barium ditelluride in Pa-3
functional: r2SCAN meta-GGA
volumetric mass density: 4.60 g/cm^3
cohesive energy of the solid: 3.49 eV atom⁻¹

AgBaTeF in P4/nmm
functional: r2SCAN meta-GGA
volumetric mass density: 6.49 g/cm^3
decomposition energy ΔEd (compound minus competing phases): -46 meV atom⁻¹
cohesive energy of the solid: 4.21 eV atom⁻¹

vanadium trichloride in R-3
functional: r2SCAN+rVV10
volumetric mass density: 2.92 g/cm^3
decomposition energy ΔEd (compound minus competing phases): -53 meV atom⁻¹
cohesive energy of the solid: 3.91 eV atom⁻¹
observed: density 2.87 g/cm³ (X-ray density), cohesive energy 3.76 eV per atom (heats of formation)

CsTiBr4 in Cmcm
functional: r2SCAN+U+rVV10
net magnetization: 0.00 μB per atom

Rb2TiVBr6 in P-3m1
functional: r2SCAN+U+rVV10
enthalpy of formation: -1.61 eV atom⁻¹

ZnZrF6 in R-3
functional: DFT (PBE)
enthalpy of formation: -3.21 eV atom⁻¹

NaMgAlF6 in C2/m
functional: r2SCAN meta-GGA
net magnetization: 0.00 μB per atom

KPt4Ga2 in I4/mcm
functional: r2SCAN meta-GGA
volume: 18.5 Å³ per atom